Computed values

HfLaB4 in #191
functional: r2SCAN
5d orbital population per La atom (occupied states): 2.2
occupied La 5d band center relative to the Fermi level: -2.59 eV
4f orbital population per La atom (occupied states): 0.2
occupied La 4f band center relative to the Fermi level: -1.50 eV
5d orbital population per Hf atom (occupied states): 2.9
occupied Hf 5d band center relative to the Fermi level: -3.71 eV